Computed values

cubic scandium nitride (ScN) in Fm3̄m, No. 225, cleavage along the (110) plane, for a stepped cleave in a cell measuring 4.50 by 6.36 Å by r2SCAN+rVV10 on r2SCAN geometries (remark: not checked against measurements) => Griffith work of fracture after relaxation (both fracture surfaces together, lowest-energy structure identified by r2SCAN) 4.74 J/m2
hexagonal molybdenum disilicide (MoSi₂) in P6₂22, No. 180, cleavage along the (0001) plane, C40 phase, cleavage at an interlayer spacing of 2.19 Å, mixed Mo/Si termination on both faces by RPBE on rescaled r2SCAN geometries (remark: not checked against measurements; treated as a metal, though r2SCAN gives it a small gap) => relaxed work of separation W_sep in the 1×1 surface cell (both surfaces combined) 3.72 J/m2, unrelaxed work of separation (both surfaces combined) 4.09 J/m2, σ_max of the rigid traction–separation curve (estimated at the r²SCAN peak position) 32.6 GPa
hexagonal ruthenium (Ru) in P6₃/mmc, No. 194, (0001) cleavage through a layer of substitutional Mo on Ru sites, Mo areal density 3.95 nm⁻², i.e. 1 per 4 in-plane primitive cells, uncharged cell, interlayer spacing 2.13 Å at the cut by RPBE on rescaled r2SCAN geometries (remark: not checked against measurements) => relaxed W_sep (total for the two surfaces) 4.92 J/m2
tetragonal titanium aluminide (TiAl) in P4/mmm, No. 123, cleavage along the (101) plane, L10 phase, interplanar spacing 1.42 Å at the cut, each face terminated by both Ti and Al by RPBE on rescaled r2SCAN geometries (remark: not checked against measurements; may be of another magnetic state) => relaxed work of separation W_sep in the 1×1 surface cell (both surfaces combined) 3.77 J/m2, unrelaxed work of separation (both surfaces combined) 3.84 J/m2, σ_max of the rigid traction–separation curve (estimated at the r²SCAN peak position) 22.5 GPa
Cu in Fm-3m, cleavage through a sheet of Ga on Cu sites in the (100) plane, 3.92 Ga per nm² or 1 per 4 primitive cells of the plane, neutral cell, cut between atomic planes 1.79 Å apart by RPBE on rescaled r2SCAN geometries (remark: not checked against measurements) => relaxed W_sep (total for the two surfaces) 2.29 J/m2
tetragonal tin dioxide (SnO₂) in P4₂/mnm, No. 136, cleavage along the (100) plane, rutile phase, oxygen termination on both faces, cut through a 0.53 Å interlayer gap by PBEsol on rescaled r2SCAN geometries (remark: not checked against measurements) => relaxed work of separation W_sep in the 1×1 surface cell (both surfaces combined) 2.54 J/m2, unrelaxed work of separation (both surfaces combined) 3.13 J/m2, σ_max of the rigid traction–separation curve (estimated at the r²SCAN peak position) 24.8 GPa
cubic Cu₃Pd in Pm3̄m, No. 221, cleavage along the (111) plane, Cu₃Au-type, interplanar spacing 2.12 Å at the cut, Cu and Pd exposed on both fracture surfaces by r2SCAN meta-GGA (remark: not checked against measurements) => relaxed work of separation W_sep in the 1×1 surface cell (both surfaces combined) 3.01 J/m2, unrelaxed work of separation (both surfaces combined) 3.04 J/m2, peak tensile stress in unrelaxed cleavage 22.0 GPa, crack opening at the maximum of the traction–separation curve 0.45 angstrom, ideal work of separation per severed bond (no relaxation) 0.37 eV
tetragonal hafnium oxide (HfO₂) in P4₂/nmc, No. 137, cleavage along the (100) plane, tetragonal polymorph, symmetric Hf+O termination, cut at an interlayer spacing of 1.79 Å by r2SCAN meta-GGA (remark: not checked against measurements; may depend on the slab's thickness) => relaxed work of separation W_sep in the 1×1 surface cell (both surfaces combined) 2.99 J/m2